Task: estimate the r2SCAN+rVV10 result for a stack of α-In2Se3-type In2S3 (fourfold side up), α-In2Se3-type In2S3 (fourfold side up) and α-In2Se3-type In2S3 (fourfold side down) (bottom to top) in AcBbA BaCcB CaAbC stacking (sites lettered from the bottom, anions in capitals) (remark: not checked against measurements; rough, as the gap is nearly or fully closed).
Answer: average electrostatic potential at the atoms of layer 2 relative to those of layer 1 (layers numbered from the bottom) 1429.4 mV, upward e⁻ transfer (layer 1 → layer 2) 5.32 ×10¹² cm⁻², average electrostatic potential at the atoms of layer 3 relative to those of layer 2 (layers numbered from the bottom) -81.9 mV and upward e⁻ transfer (layer 2 → layer 3) 2.00 ×10¹² cm⁻²

Task: estimate the LDA result for 4L WSe2 (AbA/BcB/CbC/AcA) (stacking listed bottom to top, anions in uppercase) (remark: not checked against measurements).
Answer: average electrostatic potential at the atoms of layer 2 relative to those of layer 1 (layers numbered from the bottom) -50.5 mV, average electrostatic potential at the atoms of layer 3 relative to those of layer 2 (layers numbered from the bottom) 0.0 mV and average electrostatic potential at the atoms of layer 4 relative to those of layer 3 (layers numbered from the bottom) 50.5 mV

Q: What does rev-vdW-DF2 with spin-orbit coupling give for few-layer WS2 (5 layers, stacking order AbA-BcB-AbA-CaC-AcA) (stacking listed bottom to top, anions in uppercase) (remark: not checked against measurements)?
A: The average electrostatic potential at the atoms of layer 2 relative to those of layer 1 (layers numbered from the bottom) is -50.7 mV, the average electrostatic potential at the atoms of layer 3 relative to those of layer 2 (layers numbered from the bottom) is 59.9 mV, the average electrostatic potential at the atoms of layer 4 relative to those of layer 3 (layers numbered from the bottom) is 59.9 mV and the average electrostatic potential at the atoms of layer 5 relative to those of layer 4 (layers numbered from the bottom) is -8.4 mV.

Task: estimate the r2SCAN+rVV10 result for a 5-layer stack of MoS2 in AbA BcB CbC BcB CbC stacking (stacking listed bottom to top, anions in uppercase) (remark: not checked against measurements).
Answer: average electrostatic potential at the atoms of layer 2 relative to those of layer 1 (layers numbered from the bottom) -47.6 mV, upward e⁻ transfer (layer 1 → layer 2) 1.70 ×10¹² cm⁻², average electrostatic potential at the atoms of layer 3 relative to those of layer 2 (layers numbered from the bottom) -1.0 mV, upward e⁻ transfer (layer 2 → layer 3) -0.02 ×10¹² cm⁻², average electrostatic potential at the atoms of layer 4 relative to those of layer 3 (layers numbered from the bottom) -0.2 mV and upward e⁻ transfer (layer 3 → layer 4) 0.00 ×10¹² cm⁻²

Task: estimate the rev-vdW-DF2 result for a 3-layer stack of BN in Ab Ca Ac stacking (sites lettered from the bottom, anions in capitals) (remark: not checked against measurements).
Answer: average electrostatic potential at the atoms of layer 2 relative to those of layer 1 (layers numbered from the bottom) -106.3 mV and average electrostatic potential at the atoms of layer 3 relative to those of layer 2 (layers numbered from the bottom) -29.1 mV

Task: estimate the rev-vdW-DF2 with spin-orbit coupling result for a 5-layer-thick MoSe2 nanosheet stacked in the order AbA, CaC, AbA, CaC, AbA (stacking listed bottom to top, anions in uppercase) (remark: not checked against measurements).
Answer: average electrostatic potential at the atoms of layer 2 relative to those of layer 1 (layers numbered from the bottom) 61.1 mV, average electrostatic potential at the atoms of layer 3 relative to those of layer 2 (layers numbered from the bottom) -49.8 mV, average electrostatic potential at the atoms of layer 4 relative to those of layer 3 (layers numbered from the bottom) 49.8 mV and average electrostatic potential at the atoms of layer 5 relative to those of layer 4 (layers numbered from the bottom) -61.1 mV

Task: estimate the rev-vdW-DF2 result for a 5-layer stack of InSe in AbbA CaaC AbbA CaaC AbbA stacking (stacking listed bottom to top, anions in uppercase) (remark: not checked against measurements).
Answer: average electrostatic potential at the atoms of layer 2 relative to those of layer 1 (layers numbered from the bottom) 31.8 mV, average electrostatic potential at the atoms of layer 3 relative to those of layer 2 (layers numbered from the bottom) -9.2 mV, average electrostatic potential at the atoms of layer 4 relative to those of layer 3 (layers numbered from the bottom) 9.2 mV and average electrostatic potential at the atoms of layer 5 relative to those of layer 4 (layers numbered from the bottom) -31.8 mV

Q: What does rev-vdW-DF2 give for a 4-layer stack of H-MoTe2 in AbA CaC AbA BaB stacking (stacking listed bottom to top, anions in uppercase) (remark: not checked against measurements)?
A: The average electrostatic potential at the atoms of layer 2 relative to those of layer 1 (layers numbered from the bottom) is 62.5 mV, the average electrostatic potential at the atoms of layer 3 relative to those of layer 2 (layers numbered from the bottom) is -53.0 mV and the average electrostatic potential at the atoms of layer 4 relative to those of layer 3 (layers numbered from the bottom) is -11.2 mV.

Q: What does rev-vdW-DF2 give for a stack of α-In2Se3-type Ga2Se3 (fourfold side down), α-In2Se3-type Ga2Se3 (fourfold side down) and α-In2Se3-type Ga2Se3 (fourfold side up) (bottom to top) in AbBcA BcCaB CbAaC stacking (stacking listed bottom to top, anions in uppercase) (remark: not checked against measurements; rough, as the gap is nearly or fully closed)?
A: The average electrostatic potential at the atoms of layer 2 relative to those of layer 1 (layers numbered from the bottom) is -874.7 mV and the average electrostatic potential at the atoms of layer 3 relative to those of layer 2 (layers numbered from the bottom) is 73.7 mV.